Simulation summary

| compound | case | theory | remark | intensity-weighted ⟨ν̃_harm⟩ [1/cm] |
|---|---|---|---|---|
| (101)-oriented alpha-cristobalite SiO₂ with 4.9 Q3 Si-OH surface sites per nm² | band of the Si-O stretch of OH bonded to Si (mixed with the motion of the slab's own bonds; bend of OH bonded to Si; the higher in wavenumber of 2 such; 2 modes per cell) at the reacting site after the step O-HfBr3* + H2O → O-HfBr2(OH)* + HBr (earlier: HfBr4 binds at O-H and loses Br as HBr), lateral cell size 1.6 nm² | rev-vdW-DF2 | such values missed their lab check in r2SCAN+rVV10; the product may have lower forms | 929 |